First-principles data

When (cyclopentadienyl)indium adsorbed on a full inhibitor layer of aniline (bound by aniline + OH* → C6H6N* + H2O; 4.5 per nm²) on amorphous Al2O3 with 7.2 OH per nm² (1.11 nm² cell) is calculated with HSE06-D3(BJ)//r2SCAN+rVV10 (remark: not checked against measurements; one patch of a glass that a learned potential made; the slab has a lower form), the adsorption energy of the intact molecule, negative when bound is -0.36 eV.
When the reaction C4H9O3P* + H* + H2O → BuPO3H2 + OH* at a full inhibitor layer of butylphosphonic acid (bound by BuPO3H2 → PC4H10O3* + H*; 2.8 per nm²) on wz-CoO(0001) with 5.7 bridging OH nm⁻², as a model of the native oxide on cobalt (A = 1.40 nm², P = 10 Pa) is calculated with transition-state theory on rev-vdW-DF2//r2SCAN+rVV10 (remark: r2SCAN+rVV10 missed its lab check on layers' densities and losses; a higher saddle may lie on the way; an unconfirmed saddle; includes a rearrangement of the surface; other bonds change too; the loss may only thin the layer; this method nearly closes the oxide's gap; with estimated vibrations), the log10 of the net rate per site in s⁻¹ at 150 °C, for this reaction in the absence of competing ones is -8.5, the log10 of the net rate per site in s⁻¹ at 250 °C, for this reaction in the absence of competing ones is -5.5, the log10 of the net rate per site in s⁻¹ at 350 °C, for this reaction in the absence of competing ones is -4.0 and the log10 of the net rate per site in s⁻¹ at 450 °C, for this reaction in the absence of competing ones is -2.9.
When the reaction C6H6N* + H2 → aniline + H* at a full inhibitor layer of aniline (bound by aniline + OH* → C6H6N* + H2O; 2.7 per nm²) on model native oxide of Mo: a-MoO3, 4.1 OH nm⁻² (A = 1.46 nm², P = 10 Pa) is calculated with transition-state theory on r2SCAN+rVV10 (remark: this method missed its lab check on layers' densities and losses; a structure isn't fully relaxed; one patch of a glass that a learned potential made), the Arrhenius activation energy for desorption of the gaseous product at 250 °C is 0.65 eV, the base-10 logarithm of the Arrhenius A factor for release of the gaseous product from the surface, in s⁻¹, at 250 °C is 18.4 and the log10[k_des(product) (s⁻¹)] at 250 °C is 12.2.
When the reaction [C6H6N]* + Ru(tmm)(CO)3 → [C6H6N]Ru(tmm)(CO)2* + CO (Ru(tmm)(CO)3 = tricarbonyl(trimethylenemethane)ruthenium) at a full inhibitor layer of aniline (bound by aniline → C6H6N* + ½ H2; 3.4 per nm²), less one molecule per cell, on clean tungsten-terminated WC(0001) (A = 0.88 nm², P = 10 Pa) is calculated with transition-state theory on rev-vdW-DF2//r2SCAN+rVV10 (remark: not checked against measurements; from a constrained structure, not a true saddle; the layer has a lower form; with estimated vibrations), the log10 of the first-order rate constant for reaction of the adsorbed species, in s⁻¹, at 250 °C is -10.7.
We ran transition-state theory on HSE06-D3(BJ)//r2SCAN+rVV10 on the reaction O-H* + MoO2Cl2 → O-MoO2Cl* + HCl at a full inhibitor layer of (dimethylamino)trimethylsilane (bound by SiMe3(NMe2) + H* → SiC3H9* + C2H7N; 3.3 per nm²), less one molecule per cell, on Si0.5Ge0.5(100) with OH on each dimer's Si and H on its Ge, on alternate sides of the row (A = 1.22 nm², P = 10 Pa) (remark: not checked against measurements; one random arrangement of the alloy; with estimated vibrations) and found that its Arrhenius activation energy of the reaction from the adsorbed state at 400 °C is 0.74 eV, its log10 of the first-order rate constant for reaction of the adsorbed species, in s⁻¹, at 400 °C is 7.7, its log10 of the backward rate constant (s⁻¹) at 400 °C is 10.6 and its log10 of the reaction probability per impingement at T = 400 °C is -3.2.
We ran transition-state theory on ωB97M-V//r2SCAN+rVV10 on bis(1-dimethylamino-2-propoxo)copper adsorbed on a full inhibitor layer of (dimethylamino)trimethylsilane (bound by SiMe3(NMe2) + H* → SiC3H9* + C2H7N; 0.7 per nm²) on SiOCH, modeled as methylated amorphous SiO2 with 2.8 Si-CH3 and 1.4 OH per nm² (surface cell area 1.45 nm²) (remark: not checked against measurements; one patch of a glass that a learned potential made; the slab may have a lower form; with estimated vibrations) and found that its activation energy of non-dissociative desorption at 250 °C (Arrhenius) is 0.89 eV, its log10 of the first-order rate constant for molecular desorption in s⁻¹ at 150 °C is 8.5, its log10 of the first-order rate constant for molecular desorption in s⁻¹ at 250 °C is 10.5 and its log10 of the first-order rate constant for molecular desorption in s⁻¹ at 350 °C is 11.9.
We ran transition-state theory on rev-vdW-DF2//r2SCAN+rVV10 on tris(cyclopentadienyl)lanthanum adsorbed on pristine TiN(100) (A = 1.16 nm², P = 10 Pa) (remark: not checked against measurements) and found that its log10 θ_mol,eq (fractional, non-reactive) at 250 °C is -5.6.
When the reaction HfCp2Me2 → Hf(C5H5)2Me* + Me* (HfCp2Me2 = bis(cyclopentadienyl)dimethylhafnium) on bare Mo(110) (1.12 nm² cell) is calculated with rev-vdW-DF2//r2SCAN+rVV10 (remark: r2SCAN+rVV10 missed its lab check on barriers; a higher saddle may lie on the way; a lower path may exist; other bonds change too; the adsorbed molecule has a nearly broken bond), the activation barrier relative to the adsorbed state is 0.00 eV.
We ran rev-vdW-DF2//r2SCAN+rVV10 on tetrakis(dimethylamido)hafnium adsorbed on a full inhibitor layer of butanethiol (bound by BuSH + OH* → C4H9S* + H2O; 3.8 per nm²), less one molecule per cell, on non-crystalline RuO2 skin on Ru(0001) carrying 3.8 OH groups per nm² (native oxide of ruthenium, modelled) (surface cell area 1.57 nm²) (remark: not checked against measurements; includes a rearrangement of the surface; its electronic state is in doubt; one patch of a glass that a learned potential made; the reference layer relaxed to a lower form) and found that its adsorption energy of the intact molecule, negative when bound is -1.09 eV.
We ran optB88-vdW//r2SCAN+rVV10 on ZrCl4 adsorbed on a full inhibitor layer of butanethiol (bound by BuSH + OH* → C4H9S* + H2O; 3.3 per nm²), less one molecule per cell, on amorphous HfO2 with 6.7 OH per nm² (1.19 nm² cell) (remark: not checked against measurements; one patch of a glass that a learned potential made) and found that its adsorption energy of the intact molecule, negative when bound is -1.72 eV.
We ran r2SCAN+rVV10 on the reaction Ru(chd)(CO)2* + H2 → RuH(CO)2(chd·H)* (and then RuC8H10O2 leaves to the gas) on amorphous Ta2O5 with 4.7 OH per nm², carrying the product of Ru(chd)(CO)3 → Ru(chd)(CO)2* + CO (1.27 nm² cell) (remark: not checked against measurements; a higher saddle may lie on the way; a lower path may exist; one patch of a glass that a learned potential made; the precursor's own reaction is doubtful; the saddle may be that of another motion; the slab has a lower form) and found that its activation barrier relative to the adsorbed state is 0.81 eV and its ΔE‡ relative to the separated reactants is 0.71 eV.
We ran optB88-vdW//r2SCAN+rVV10 on the reaction RuO4 → RuO3* + O* (with further changes of bonds) on bare CoSi2(111), ending in a Si-Co-Si trilayer (1.10 nm² cell) (remark: r2SCAN+rVV10 missed its lab check on barriers; a higher saddle may lie on the way; a structure isn't fully relaxed; other bonds change too) and found that its ΔE‡ relative to the separated reactants is -5.92 eV and its largest step barrier relative to a minimum on the path is 0.45 eV.